Compound; Symmetry; Case; Functional; Small-strain shear modulus [GPa]
Ag3Sn; Pmmn, orthorhombic; D0a, cell axes b < c < a, (010) plane sheared toward [001], stress-free in all other components; r²SCAN; 31
tungsten; Pm-3n, cubic; A15-type, sheared along [010] on the (001) plane, remaining stresses relaxed to zero; r²SCAN; 108